compound, symmetry, functional, shear modulus [GPa], Young's modulus (Y) [GPa]
La₄Co₅Ru intermetallic, C2/m, DFT-PBEsol, 18, 51
K₂CuMn₂(SeH)Se₃, Aem2, DFT (r2SCAN), 13, 33
Ni₆Ga₃SiAs₂, Pmn2₁, DFT (r2SCAN), 61, 161
Sc₉O₃N₇, Cm, DFT (r2SCAN), 131, 318